DFT results

Compound	Space group	Case	Theory	Remark	Principal ¹³C hyperfine coupling constant of smallest magnitude [MHz]	Intermediate-magnitude principal value of the ¹³C hyperfine tensor [MHz]	Principal ¹³C hyperfine coupling constant of largest magnitude [MHz]	Part of the ¹³C hyperfine constant a_iso due to core-electron spin polarization [MHz]
4H-SiC	-	silicon vacancy, 4H polytype, charge -2, spin 1, on the quasi-cubic site of Si, about Cs symmetry, nucleus: C with 4 Si at 1.88 to 1.89 Å, 3.13 Å from the atom with the most spin	HSE	not fully relaxed	-8.76	-8.80	-11.8	-3.12
C	Fd-3m	boron–vacancy pair, charge 0, spin 1/2, about Cs symmetry, nucleus: C with 4 C at 1.50 to 1.56 Å, 1.5 Å from the atom with the most spin, mean of 2 alike	HSE	may be spin-contaminated	-13.6	-16.6	-17.6	1.90
α-quartz SiO2	P3221	C on Si's site, charge -1, spin 1/2, about C1 symmetry, nucleus: C with 3 O at 1.33 to 1.36 Å, part of the defect and with the most spin	HSE	this charge is never the stable one	352	353	569	-75.5
alpha-Al2O3	R-3c	interstitial carbon, charge +3, spin 1/2, about C1 symmetry, nucleus: C with 3 O at 1.36 to 1.38 Å and 1 Al at 2.24 Å, part of the defect and with the most spin	HSE	a lower, rearranged state exists	523	524	743	-72.3